Calculated properties

compound, space group, method, result
TaInS2, P-6m2, PBEsol, ρλ perpendicular to the c-axis 19.82 10⁻¹⁶ Ω m²; c-axis resistivity–mean free path product 34.54 10⁻¹⁶ Ω m²
scandium monoselenide (ScSe), P-6m2, r2SCAN, ρλ perpendicular to the c-axis 9.580 10⁻¹⁶ Ω m²; c-axis resistivity–mean free path product 13.37 10⁻¹⁶ Ω m²
Ti3CuAl2, P4/mmm, PBEsol, ρλ perpendicular to the c-axis 10.50 10⁻¹⁶ Ω m²; c-axis resistivity–mean free path product 18.00 10⁻¹⁶ Ω m²; ν_VRH 0.277; longitudinal sound velocity vl (polycrystalline) 6.712 km/s; vt (polycrystal) 3.728 km/s; Debye temperature from elastic wave velocities 500.6 K
Ti3TaGe2, P-3m1, PBEsol, ρλ perpendicular to the c-axis 26.02 10⁻¹⁶ Ω m²; c-axis resistivity–mean free path product 9.858 10⁻¹⁶ Ω m²; ν_VRH 0.307; longitudinal sound velocity vl (polycrystalline) 5.451 km/s; vt (polycrystal) 2.877 km/s; Debye temperature from elastic wave velocities 384.2 K